{"compound": "hydroxylated monoclinic ZrO2(-111), with 4.5 bridging OH per nm²", "system": "surface Zr atom (bonded to 6 O, and to Cl of the adsorbate; 1.5 Å below the adsorbate-free surface's top heavy atom; one of 2 alike) beside intact adsorbed HfCp2Cl2, coverage 0.75 per nm²", "method": "PBEsol ΔSCF on r²SCAN+rVV10 geometries", "remark": "its lab check passed, but had no case like this; partly dissociated, with a bond stretched by over 18%; at best metastable, as a reacted form is lower; a bond of the surface opens; less sure for a transition metal in a compound", "XPS chemical shift of Zr 3d5/2 from the substrate component [eV]": 0.09}